Calculated properties

When a Zn atom (neighbours O at 1.97, 1.99 and 2.08 Å; H at 1.60 Å; nearest metal Zn at 2.88 Å; 1.6 Å from the defect) at an O vacancy holding one H (charge -1; as H on metal; the missing O was bonded to 1 In and 2 Zn; nearest metals Zn at 1.7 Å, Zn at 1.9 Å, In at 2.3 Å, Ga at 3.3 Å and Ga at 3.7 Å) in amorphous In-Ga-Zn-O (In:Ga:Zn = 1:2:1) is calculated with HSE06 on r2SCAN geometries (remark: such values missed their lab check; a learned potential made the glass; metals trap two of the electrons, and in HSE06 such forms are almost never as stable as charge +1), the electric quadrupole interaction constant C_Q(⁶⁷Zn) is -22.0 MHz and the EFG asymmetry parameter η is 0.83.
We ran HSE06 (relaxed in HSE06) + transition-state theory with r2SCAN prefactors on oxygen interstitial in a-Ga2O3 (per-site values, averaged) (remark: a learned potential made the glass; not checked against measurements; it may sooner change its charge at most sites; a lower hop is often missed) and found that its log10 of the lowest-barrier hop rate per second, charge 0, O-O bond passing to another pair of O, at 100 °C is -6.6, its log10 of the lowest-barrier hop rate per second, charge 0, O-O bond passing to another pair of O, at 250 °C is -0.9 and its log10 of the lowest-barrier hop rate per second, charge 0, O-O bond passing to another pair of O, at 400 °C is 2.2.
We ran rev-vdW-DF2 with HSE06 band edges on Br(O) in ordered Hf0.5Zr0.5O2 [P21] (chemically ordered alloy, host site 2a with 2 Zr/1 Hf/1 O coordination, d_avg = 2.21 Å, Δμ = 0 relative to the pure elements) (remark: not converged with the cell's size; not checked against measurements) and found that its formation energy for EF in the middle of the band gap is 5.88 eV and its thermodynamically stable charge state at EF = E_VBM + Eg/2 is 1 e.
We ran PBEsol ΔSCF on r2SCAN+rVV10 geometries on an F atom (bonded to Ge of the surface) of reacted NF3 (split into FN (on Ge and Si), F (on Si) and F (on Ge)) on buckled-dimer Si0.5Ge0.5(100)p(2×2) surface without adsorbates (coverage = 0.82/nm2) (remark: one random arrangement of the alloy; other products may be lower) and found that its F 1s BE (vs. E_vac of the adsorbate-free surface, one-point calibration to experiment) is 689.15 eV.
When an undercoordinated Si atom (two bonds to O, one to Si, one dangling) near the boundary between SiO2 and the (110) surface of Si0.75Ge0.25 strained to a Si substrate (1.4 Å into the amorphous SiO2 from interface 1, total charge 0, reaction: Si• + H2S → Si-SH + H) is calculated with HSE06 (remark: one path at one site in one model; the bonds that change differ from those named; the released atom ends up bonded, not free; an end point may not be fully relaxed; more than one step, with one saddle converged; the path dips below its start; not checked against measurements), the forward reaction barrier is 0.23 eV.
We ran PBE0-D3(BJ) on r2SCAN+rVV10 geometries on the reaction La-O + HBr → La-Br + H-O of one molecule with one La-O bond in a-LaAlO3 (one typical site with d(La–O) = 2.36 Å, CN(attacked La) = 8 O, CN(leaving O) = 4 La, ∠La–O–La = 106°, 106° and 112° to this bond) (remark: a learned potential made the glass; the molecule falls apart with no barrier; the attacked bond doesn't fully break) and found that its calculated product-state energy gap of the cell at the Gamma point is 5.72 eV.
We ran r2SCAN with a full core hole on an O atom (neighbours Zn at 1.91 Å (which has 4 O), In at 2.11 Å (6 O), In at 2.14 Å (6 O)) in amorphous In-Ga-Zn-O (In:Ga:Zn = 10:1:1) (quenched structure 6, no defects, broadening of 1 eV, energy axis shifted so the ZnO peak matches experiment) (remark: such values missed their lab check; a learned potential made the glass) and found that its E_onset (O K-edge, σ = 0.25 Mb) is 531.29 eV, its spectral centroid Ec of the oxygen K-edge absorption in the range 528 to 548 eV is 538.19 eV, its O K-edge NEXAFS peak position (1st of 3) is 533.1 eV, its O K-edge absorption peak energy (2nd of 3 peaks) is 537.8 eV and its oxygen K-edge NEXAFS peak position (3rd peak out of 3) is 546.0 eV.
When Cl on O's site in amorphous InGaZnO4 (cooled at 3 K/ps) (at an O site originally bonded to Ga at 1.87 Å, Zn at 2.06 Å, In at 2.12 Å) is calculated with r²SCAN (remark: a learned potential made the glass; not checked against measurements; one site in one model), the Fermi level, counted upwards from the conduction band minimum, at which the ion takes two electrons and parts into a neutral O vacancy and a distant ion (charge +1) is 0.84 eV.
We ran r2SCAN+rVV10//rev-vdW-DF2 on the reaction Rh(acac)3* + O* → Rh(CH3C(O)CHC(CH2)O)(acac)2* + OH* on Rh(100) (acac: acetylacetonate) (remark: this method puts whole depositions too far uphill) and found that its ΔE of reaction with adsorbates at infinite separation is -2.30 eV.
We ran r2SCAN-D4/SMD//B3LYP-D4 with 12 explicit outer waters on [Mg(H2O)6]²⁺(aq) + C10H12N2O8⁴⁻(aq) ⇌ [Mg(C10H12N2O8)(H2O)]²⁻(aq) + 5 H2O (ligand, in any protonation state: ethylenediaminetetraacetate) (remark: the same calculation in ωB97M-V/SMD missed its lab check; the method's mean absolute error on like measurements is 2.9 log units) and found that its log10 of the association constant at 25 °C is 26.5.
When the S(As)–Ga(As) complex in zinc-blende gallium monoarsenide (charge 0, spin 1/2, about C1 symmetry, nucleus: Ga with 4 Ga at 2.37 to 2.52 Å, part of the defect and with the most spin) is calculated with HSE06 (remark: sensitive to the k-mesh), the integrated spin magnetization in the atom's Voronoi volume is 0.240 electrons, the site-projected net spin of p character (PAW sphere) is 0.204 electrons and the Nd↑ − Nd↓ in the atom's PAW sphere is 0.012 electrons.
We ran PBEsol ΔSCF on r2SCAN+rVV10 geometries on a surface F atom (bonded to Hf; accepting an H bond from O; 1.6 Å below the adsorbate-free surface's top heavy atom) beside intact adsorbed EtOH on amorphous HfO2 surface at a coverage of 6.7 F atoms per nm² (coverage = 0.84/nm2) (remark: its lab check passed, but had no case like this; one small patch, and a learned potential made the glass; the surface is metastable, as it has a lower form; a bond of the surface opens) and found that its F 1s BE (vs. E_vac of the adsorbate-free surface, one-point calibration to experiment) is 690.82 eV.
When Si2H6 on iPr-amd-precovered Co/Si-terminated CoSi(100) (1.3 iPr-amd/nm²) (1.56 nm² cell, iPr-amd: N,N'-diisopropylacetamidinate) is calculated with r2SCAN+rVV10//rev-vdW-DF2 (remark: the same calculation in rev-vdW-DF2 missed its lab check on clean surfaces; it may split as it lands; an adsorbed state may be short-lived; the slab's lower magnetic state isn't used; the clean surface's cell may differ in width), the adsorption energy relative to that on the clean surface (positive = destabilized) is 0.12 eV.
We ran PBEsol on r2SCAN geometries on vacancy-mediated Co diffusion in iridium monosilicide [Pnma] (Si sublattice, paired with V_Si, lattice parameters b < a < c, rich limits at the elemental references or the onset of spontaneous vacancy formation, other compounds not considered) (remark: the same calculation in r2SCAN missed its lab check; an upper bound; diffusion in real samples may be far faster) and found that its diffusion activation energy at the equilibrium vacancy concentration under Ir-rich conditions is 2.61 eV and its diffusion activation energy at the equilibrium vacancy concentration under Si-rich conditions is 4.06 eV.
When an ordered monolayer of the carboxylic acid C7HF5O2 (R-COOH → RCOO* + ½ H2, R = pentafluorophenyl) on pristine (110) facet of Ta (4.35 × 10¹⁴ molecules/cm², 2 per cell) is calculated with r2SCAN+rVV10 on rev-vdW-DF2 geometries (remark: this kind of calculation missed its lab check; such changes were mostly too negative; a carboxylate has bent over, and binds through its carbon too), the work function shift relative to the uncoated surface is 0.28 eV.
When an O atom (of a hydroxyl; neighbours Ga at 1.93 Å (which has 5 O), In at 2.41 Å (7 O); H at 0.971 Å; 0.97 Å from the defect) at interstitial H (charge +1; as a hydroxyl; nearest metals Ga at 2.3 Å, In at 2.7 Å, Ga at 3.1 Å, In at 3.3 Å and Ga at 3.3 Å) in amorphous indium-gallium oxide (1:2 In:Ga) is calculated with r2SCAN with a full core hole (remark: such values missed their lab check; a learned potential made the glass), the defect-induced shift of the same atom's O K-edge onset is 1.99 eV and the O K-edge absorption centroid shift relative to the same atom without the defect is 0.75 eV.
We ran HSE06 on missing N atom near the interface of an Al2O3 film on Al0.25Ga0.75N(0001) (6.1 Å deep in Al0.25Ga0.75N from interface 2, the N-polar (000-1) face of Al0.25Ga0.75N in contact with Al2O3, coordinated by 1 Al and 3 Ga) (remark: one site in one model) and found that its shortest distance between Ga atoms on opposite sides of the vacancy, charge state 0 is 2.95 Å and its largest atomic Hirshfeld spin population, on Ga, charge state 0 is 0.20 μB.
When aluminium nitride [F-43m] (stretched along [100], otherwise unconstrained) is calculated with HSE06 on r2SCAN geometries (remark: the same calculation in r2SCAN missed its lab check; in r2SCAN an instability sets in before the peak), the ideal tensile strength estimated at the r2SCAN peak strain is 100.3 GPa.
We ran r²SCAN on an O atom (bonded to 1 In, 1 Ga and 1 Zn; 2.97 Å from the defect) at an O vacancy holding two H (charge 0; as two H on metals; the missing O was bonded to 1 In, 1 Ga and 2 Zn; nearest metals Zn at 1.9 Å, Zn at 2.0 Å, In at 2.2 Å, Ga at 2.3 Å and Ga at 3.6 Å) in amorphous In-Ga-Zn oxide (In:Ga:Zn = 1:4:1) (remark: not checked against measurements; a learned potential made the glass; includes a lasting rearrangement of the glass; with the core hole its sign may differ) and found that its initial-state O 1s core-level binding energy shift relative to the O average in the defect-free film is -0.20 eV and its O 1s binding energy shift in the initial-state approximation, relative to the same atom without the defect is 0.15 eV.
We ran TASK on r2SCAN geometries on the F-43m InSb host with tellurium incorporated at 1.56% of the antimony lattice positions (2.3×10²⁰ cm⁻³) (neutral dopants in a periodic supercell, lattice constants fixed at the undoped r2SCAN+rVV10 values, without SOC) (remark: not checked against measurements) and found that its Fermi velocity relative to that of the undoped band, corrected for supercell zone folding is 0.99, its band-unfolding weight on the Fermi surface is 98 %, its tellurium admixture in the band at the Fermi energy is 1.6 % and its host band weight on the substitution site before doping (at the Fermi surface) is 0.8 %.
We ran r2SCAN on HSE06 geometries on the F(i)–Mg(Ga) complex in wurtzite gallium mononitride [P63mc] (charge -1, spin 1/2, about Cs symmetry, nucleus: Ga with 4 N at 1.95 to 1.96 Å, 2.7 Å from the atom with the most spin) and found that its nuclear quadrupole coupling constant (NQCC) of gallium-69 is 4.99 MHz and its integrated spin magnetization in the atom's Voronoi volume is -0.002 electrons.
We ran RPBE at r2SCAN's lattice on H(i) in hexagonal lanthanum sesquioxide [P-3m1] (charge -1, D3d symmetry, local vibrational mode: the 3rd highest of 3, mostly of atoms other than the defect's H) (remark: its lab check passed, but had no case like this; may lie within the host's longitudinal optical band) and found that its vibrational wavenumber in the harmonic approximation using a cell with 70 sites and a single k point is 557 cm^-1.
We ran rev-vdW-DF2//r2SCAN+rVV10 on the reaction AlMe3 → AlMe2* + Me* (dissociative adsorption) on RuO2(110) clean surface (slab model with a 1.18 nm² lateral cell) (remark: not checked against measurements; its electronic state is in doubt; r2SCAN+rVV10's magnetism here may be an artefact) and found that its product energy referenced to the separated reactants is -2.49 eV and its E_rxn at the most stable site found (product vs. separated reactants) is -3.81 eV.
When zinc-doped InAlP2 (P-4m2) containing 6.8×10²⁰ cm⁻³ of substitutional Zn_Al (6.25% of that sublattice) (ordered alloy, periodically repeated neutral dopants, lattice constants fixed at the undoped r2SCAN values, no SOC) is calculated with TASK on r2SCAN geometries (remark: the same calculation in HSE06 missed its lab check), the rigid-band m*_opt of the dopant-free host at matched hole concentration is 0.646 mₑ and the unscreened plasma energy of the undoped host in the rigid-band approximation at the same hole concentration is 1.21 eV.
When Sr (single atom) / free-standing pristine 1L 1T-SnS2 is calculated with RPBE on r2SCAN+rVV10 geometries (remark: the same calculation in r2SCAN+rVV10 missed its lab check; may not be converged), the saddle-point energy for passing through, measured from the free-atom limit is -1.46 eV.
When Si2Cl6* → 2 SiCl3* over the (111) face of C54-structured TiSi2, Si-terminated and bearing 3.7 N(CH3)2 per nm² (slab area 1.36 × 10⁻¹⁴ cm² per cell) is calculated with optB88-vdW//rev-vdW-DF2 (remark: the same calculation in rev-vdW-DF2 missed its lab check on clean surfaces' barriers; only an estimate, as no saddle converged; the clean surface's value is doubtful; it binds differently on the clean surface), the transition-state destabilisation relative to the clean surface, both energies referenced to the gas (positive = less stable) is 0.90 eV.
We ran GGA-PBEsol on the band of the bend of OH bonded to Hf and Zr (mixed with the Hf-O stretch of O bonded to Hf and Zr; bend of OH bonded to Zr; the 2nd highest in wavenumber of 3 such; one mode per cell) at the reacting site after the step O-HfCl3* + H2O → O-HfCl2(OH)* + HCl (earlier: HfCl4 binds at O-H and loses Cl as HCl) on hydroxylated (-111)-oriented monoclinic ZrO2 surface with 4.5 × 10¹⁴ bridging OH/cm² (computational cell 1.3 nm² in area) (remark: not checked against measurements; the product may have lower forms) and found that its IR intensity per cell with the field normal to the surface is 130 km/mol.
When gaseous La(NH2)(OiPr)2 (name: amidodiisopropoxolanthanum) is calculated with PBE0-D3(BJ)//ωB97X-D3(BJ) (remark: not checked against measurements), the first vertical ionization energy is 8.00 eV, the adiabatic ionization potential is 7.29 eV, the vertical EA is 0.37 eV, the AEA is 0.46 eV and the VDE of the anion is 0.58 eV.
We ran r²SCAN on interstitial H near the interface of SiO2 on Si(001) (1.2 Å into the Si from interface 1, bonded to 2 Si at charge +1, bonded to 1 Si at charge -1) (remark: one site in one model; a metastable level in HSE06; the same calculation in HSE06 missed its lab check) and found that its E(+1/0) − EV, with EV of Si is 0.50 eV and its E(0/-1) − EV, with EV of Si is 0.42 eV.
When a bilayer of PtSSe (Se-Pt-S from the bottom) on H-MoTe2 in AbA AbC stacking (anion positions in capital letters, lowest plane first, strained to remove the lattice mismatch) is calculated with LDA (remark: not checked against measurements), the ΔE relative to AbA BcA stacking is 95.18 meV per unit cell, the spacing of the atomic planes bounding the van der Waals gap is 3.960 Å and the change in electrostatic potential from the bottom vacuum to the top vacuum is -749.9 mV.
We ran r2SCAN+rVV10 on CF2 adsorbed on Pt(111), with a quarter layer of O in fcc hollows (2×2) (coverage 0.94 per nm², reacted: COF2 (with O from the surface, unbound)) (remark: not checked against measurements; other products may be lower) and found that its E_ads for reactive adsorption from the gas phase (negative if exothermic) is -3.47 eV.
When the band of the symmetric Ru-C stretch of CH bonded to two C and Ru (mixed with the skeletal bend at Ru bonded to five C and N; one mode per cell) at the reacting site after the step N-H* + Ru(EtCp)(dmpd) → N-Ru(EtCp)* + Hdmpd (dmpd = 2,4-dimethylpentadienyl) on β-Si3N4(0001) with surface densities of 6.0 nm⁻² for NH2 and 6.0 nm⁻² for NH (computational cell 1.5 nm² in area) is calculated with rev-vdW-DF2 (remark: the product may have lower forms), the average interatomic distance in the bonds that stretch is 2.161 Å.